GGA-PBEsol predicts that wurtzite SiGe (No. 186) (-1.6% biaxial strain parallel to (0001)) has a volume of 21 Å³ per atom.
GGA-PBEsol predicts that Zr6FeTe2 (P-62m) (+1.5% uniaxial strain along [1-100]) has a density of states within about 0.2 eV of the Fermi level of 0.799 states/eV per atom and an energy relative to the unstrained cell of 2.216 meV/atom.
PET-OMAD-S (machine-learned potential) predicts that tetragonal Al2PSb (No. 115) (shear strain of +2.4% between the [110] and [001] directions) (remark: without LO-TO splitting) has a top optical phonon of 386 cm⁻¹.
GGA-PBEsol gives monoclinic WGePbO6 (No. 3) a volume of 21 Å³ per atom.